First-principles data

AlIn3SeS5 (space group P3_1)
functional: hybrid DFT (HSE06)
computed minimum direct band gap: 2.85 eV
computed E_gap with SO coupling: 2.78 eV
D_calc: 3.90 g cm⁻³
energy above the convex hull of competing phases: 19 meV per atom

lutetium(III) telluride (space group C2/m)
functional: hybrid DFT (HSE06)
computed minimum direct band gap: 1.95 eV
computed E_gap with SO coupling: 1.00 eV

NaCsTeOF6 (space group Cmc2_1)
functional: hybrid DFT (HSE06)
computed minimum direct band gap: 4.68 eV
computed E_gap with SO coupling: 4.68 eV

Sn3GeSe4 (space group Pmc21)
functional: HSEsol
computed minimum direct band gap: 1.10 eV
computed E_gap with SO coupling: 0.89 eV
D_calc: 6.12 g cm⁻³
energy above the convex hull of competing phases: 12 meV per atom

Al3MgB3O10 (space group P-1)
functional: hybrid DFT (HSE06)
computed minimum direct band gap: 8.40 eV

PbSn3O8 (space group Cmmm)
functional: hybrid DFT (HSE06)
computed minimum direct band gap: 1.99 eV

AsSeF (space group P2_1/c)
functional: hybrid DFT (HSE06)
computed minimum direct band gap: 2.64 eV
computed E_gap with SO coupling: 2.32 eV

silicon carbide (space group P6_3)
functional: hybrid DFT (HSE06)
computed minimum direct band gap: 3.94 eV
D_calc: 3.13 g cm⁻³
energy above the convex hull of competing phases: 90 meV per atom
experiment: SiC (3C, F-43m): smallest direct gap 5.8 eV (X5v-X1c critical point transition, assigned with band calculation, reflectivity); SiC (α (6H), P63mc): density 3.2 g/cm³

3R-copper indium oxide
functional: hybrid DFT (HSE06)
computed minimum direct band gap: 2.65 eV
D_calc: 6.37 g cm⁻³
energy above the convex hull of competing phases: -9 meV per atom

ThCo2PrLaSrO8 (space group Pma2)
functional: hybrid DFT (HSE06)
remark: 4f levels left out
computed minimum direct band gap: 3.48 eV

AlGeTe (space group P-3m1)
functional: hybrid DFT (HSE06)
computed minimum direct band gap: 1.18 eV
computed E_gap with SO coupling: 1.11 eV

SnZnMgO4 (space group P4_122)
functional: hybrid DFT (HSE06)
computed minimum direct band gap: 4.22 eV
D_calc: 5.64 g cm⁻³
energy above the convex hull of competing phases: -18 meV per atom

Zn3GaS4Cl (space group Cmc21)
functional: r²SCAN+rVV10
computed minimum direct band gap: 2.79 eV

Mg3Rb3H2Br7 (space group Cmcm)
functional: hybrid DFT (HSE06)
computed minimum direct band gap: 5.24 eV
computed E_gap with SO coupling: 5.18 eV

Mo2W3O15 (space group Pnma)
functional: hybrid DFT (HSE06)
computed minimum direct band gap: 2.74 eV
computed E_gap with SO coupling: 2.71 eV

Bi2CdO4 (space group P21/c)
functional: hybrid DFT (HSE06)
computed minimum direct band gap: 3.72 eV

gadolinium cuprate (space group I4/mmm)
functional: r²SCAN+U+rVV10
computed minimum direct band gap: 1.38 eV

K2PdSnSe4 (space group I4/mcm)
functional: hybrid DFT (HSE06)
computed minimum direct band gap: 2.25 eV
computed E_gap with SO coupling: 2.12 eV

Cs2Ba2Ca3H8S2 (space group I4/mmm)
functional: hybrid DFT (HSE06)
computed minimum direct band gap: 3.53 eV
computed E_gap with SO coupling: 3.45 eV

CsB4CN3 (space group P6_3/mmc)
functional: hybrid DFT (HSE06)
computed minimum direct band gap: 2.20 eV
computed E_gap with SO coupling: 2.20 eV

tellurium disulfide (space group P-3)
functional: rev-vdW-DF2
computed minimum direct band gap: 0.68 eV

Bi2TlRbSe4 (space group R-3m)
functional: hybrid DFT (HSE06)
computed minimum direct band gap: 0.97 eV

ZnGaSbTe (space group Pmm2)
functional: r²SCAN+rVV10
computed minimum direct band gap: 0.92 eV

magnesium orthotellurate (space group R-3)
functional: hybrid DFT (HSE06)
computed minimum direct band gap: 5.34 eV

GaZnMgS3Cl (space group P2_1/m)
functional: hybrid DFT (HSE06)
computed minimum direct band gap: 3.59 eV
D_calc: 3.09 g cm⁻³
energy above the convex hull of competing phases: 39 meV per atom

Nb2O9C2 (space group C2/m)
functional: hybrid DFT (HSE06)
computed minimum direct band gap: 4.26 eV
computed E_gap with SO coupling: 3.69 eV

Zn2PCl (space group Pna2_1)
functional: hybrid DFT (HSE06)
computed minimum direct band gap: 3.02 eV
D_calc: 3.58 g cm⁻³
energy above the convex hull of competing phases: 23 meV per atom

Cs2BaO2 (space group R-3m)
functional: hybrid DFT (HSE06)
computed minimum direct band gap: 2.85 eV

Hf2GeTeS4 (space group P3m1)
functional: hybrid DFT (HSE06)
computed minimum direct band gap: 0.90 eV
D_calc: 5.02 g cm⁻³

WNiBiNaO6 (space group R3)
functional: hybrid DFT (HSE06)
computed minimum direct band gap: 3.77 eV
D_calc: 7.95 g cm⁻³

Ga2Mg5O8 (space group Immm)
functional: hybrid DFT (HSE06)
computed minimum direct band gap: 4.89 eV
D_calc: 4.43 g cm⁻³

Ta3Pr3N8 (space group P2_1/c)
functional: hybrid DFT (HSE06)
remark: 4f levels left out
computed minimum direct band gap: 0.46 eV